With DFT (r2SCAN), we obtain for trigonal Zr2MgSc in P3m1 a density of 4.39 g/cm³, a cohesive energy of 4.22 eV/atom and a states at Fermi level of 0.631 per eV per atom.

Calculations on CaGeO2(OH)2 in Fdd2 with DFT (r2SCAN) yield a density of 3.57 g/cm³, an energy above competing phases of 3 meV/atom and a cohesive energy of 4.72 eV/atom.